When the nitrogen monovacancy (V_N) in β-Si3N4 (P63/m) (N 2c site on the threefold axis, +1 charge state, free-carrier scattering neglected, defect concentration 1 × 10²⁰ cm⁻³, directionally averaged) is calculated with r²SCAN + T-matrix and Boltzmann transport (remark: this method missed its lab check on dopants that give free carriers; the defect's scattering is probably a little low; this method makes the pure crystal's conductivity far too high; a lower structure may have been missed; this charge state may not be the stable one), the LTC at 300 K with a 20 nm boundary MFP is 18.8 W/(m K), the LTC at 300 K with a 100 nm boundary MFP is 37.9 W/(m K) and the LTC at 300 K with a 1000 nm boundary MFP is 68.0 W/(m K). We ran PBEsol (partly with r²SCAN force constants) + T-matrix and Boltzmann transport on Nb on Si's site in 4H-SiC (P63mc) (4H polytype, quasi-cubic (k) Si site, charge +1, no free-carrier scattering, 1e20 defects/cm³, averaged over directions) (remark: the same calculation in r2SCAN missed its lab check on dopants that give free carriers; the defect's scattering is probably a little low; from a small supercell, whose images affect the defect strongly) and found that its LTC at 300 K with a 20 nm boundary MFP is 24.5 W/(m K), its LTC at 300 K with a 100 nm boundary MFP is 50.1 W/(m K) and its LTC at 300 K with a 1000 nm boundary MFP is 81.3 W/(m K).